compound  space group  system  method  remark  result
a-LaAlO3  -  one Ne atom, lowest-energy site in one cell, centered 2.54 Å from the nearest atom of the pristine glass, shortest contact Ne–O 2.65 Å  PBE0-D3(BJ) on r²SCAN+rVV10 geometries  not checked against measurements; a learned potential made the glass  solution energy (relative to the free gas, negative if bound) 0.24 eV
OH-containing amorphous SiO2 (OH/Si molar ratio 1/6, cell composition Si36O75H6)  -  one NO molecule, lowest-energy site in one cell, centered 3.09 Å from the nearest atom of the pristine glass, shortest contact N–H 2.79 Å  rev-vdW-DF2 on r²SCAN+rVV10 geometries  not checked against measurements; the glass is a bond-switching model; the search can miss sites where the gas takes an electron or reacts  solution energy (relative to the free gas, negative if bound) -0.28 eV
RhSi  No. 62  Zn dopant on a Si site (Zn_{Si})  PBEsol on r²SCAN geometries  not checked against measurements  heat of solution of zinc (references: bulk Zn and bulk Si) 1.54 eV
RuTi  No. 221  Ga dopant on a Ti site (Ga_{Ti})  RPBE on r²SCAN geometries  not checked against measurements  heat of solution of gallium (references: bulk Ga and bulk Ti) 0.25 eV
IrSi  No. 62  Sb interstitial (Sb_{i})  PBEsol on r²SCAN geometries  not checked against measurements; it pushes an atom of Si off its site  heat of solution of Sb from bulk antimony 3.10 eV
a-ZrSiO4  -  one N2 molecule, lowest-energy site in one cell, centered 2.25 Å from the nearest atom of the pristine glass, shortest contact N–O 2.49 Å  PBE0-D3(BJ) on r²SCAN+rVV10 geometries  not checked against measurements; a learned potential made the glass  solution energy (relative to the free gas, negative if bound) 0.29 eV
Si2W  No. 139  Re dopant on a Si site (Re_{Si})  PBEsol on r²SCAN geometries  not checked against measurements; may not be converged with the cell's size  heat of solution of rhenium (references: bulk Re and bulk Si) 4.22 eV
MoP  P-6m2  Ti on Mo's site  r²SCAN  not checked against measurements  heat of solution of titanium (references: bulk Ti and bulk Mo) -0.95 eV
Ti5Si3  P63/mcm  Ir on Ti's site, the lowest of the inequivalent sites, rich limits set by the pure elements or spontaneous vacancies, ignoring other compounds  PBEsol on r²SCAN geometries  not checked against measurements  heat of solution of bulk iridium at the Ti-rich limit -0.02 eV; heat of solution of bulk iridium at the Si-rich limit -1.36 eV
NTa2  No. 162  Na interstitial (Na_{i})  optB86b-vdW on r²SCAN geometries  not checked against measurements  heat of solution of Na from bulk sodium 8.44 eV
an extra Hf atom in amorphous InGaZnO4  -  charge +4, Fermi level at mid-gap, mean over cells' lowest sites  DD-PBE0 on r²SCAN geometries  not checked against measurements; a learned potential made the glass  insertion energy relative to an isolated Hf atom -15.80 eV
cobalt interstitial in amorphous WO3  -  q = +3 e, Fermi level in mid-gap, arithmetic mean over the global-minimum sites of the cells  r²SCAN+rVV10 on r²SCAN geometries  not checked against measurements; a learned potential made the glass; the glass settled further in some cells  insertion energy relative to bulk Co -2.56 eV; insertion energy relative to an isolated Co atom -7.45 eV
AlCTa2  No. 194  Be dopant on a C site (Be_{C})  optB86b-vdW on r²SCAN geometries  not checked against measurements  Be impurity formation energy, referenced to bulk Be and diamond 2.44 eV
CMo2  No. 60  In dopant on a Mo site (In_{Mo}), element-rich limits at μ_i = μ_i(pure element) or where a vacancy formation energy reaches zero, other compounds neglected  PBEsol on r²SCAN geometries  not checked against measurements  heat of solution of bulk indium at the Mo-rich limit 2.80 eV; heat of solution of bulk indium at the C-rich limit 2.50 eV
interstitial Ir atom in amorphous SiOC with 9% C and no H  -  q = +2 e, Fermi level in mid-gap, arithmetic mean over the global-minimum sites of the cells  r²SCAN  not checked against measurements; the glass is a bond-switching model  insertion energy relative to bulk Ir 5.89 eV; insertion energy relative to an isolated Ir atom -1.22 eV
Mo3Si  No. 223  B bound to the Si vacancy, B coordinated by 12 Mo, vacancy formation energy included, B from B2H6 releasing H2, removed Si referenced to elemental Si  r²SCAN  not checked against measurements  solution energy without ZPE correction 2.03 eV; solution energy E_sol including zero-point energy 1.63 eV